Task: estimate the RPBE//r²SCAN+rVV10 result for the reaction O-H* + SiMe3(OMe) → O-SiMe2(OMe)* + CH4 (first ligand exchange) on amorphous SiO2 with an areal OH density of 4.1 groups/nm² (1.45 nm² cell) (remark: not checked against measurements; one patch of a glass that a learned potential made; the reference surface relaxed to a lower form).
Answer: adsorption energy before reaction (negative if bound) 0.14 eV, reaction energy (from the separated reactants to the separated products) -1.19 eV, reaction energy (from the separated reactants to the separated products, at the best site found) -1.39 eV, reaction energy (from the separated reactants to the adsorbed products, before desorption) -0.97 eV and desorption energy of the gaseous product -0.22 eV

Task: estimate the r²SCAN+rVV10 result for the reaction Si3H8(g) → Si2H5* + SiH3* (dissociative adsorption) at the two atoms of one dimer (bare Si and bare Si) on otherwise H-covered Si(001) with a (2×1) reconstruction (2.36 nm² cell) (remark: not checked against measurements).
Answer: adsorption energy before reaction (negative if bound) -0.60 eV and reaction energy (from the separated reactants to the product) -2.77 eV